Computed values

## SSeSnSr [Cm]
PBEsol results
remark: doubtful: the cell and its end members may not have kept one structure
mixing energy relative to SrSnS₂ and SrSnSe₂ in the Cm structure: 7.222 meV/atom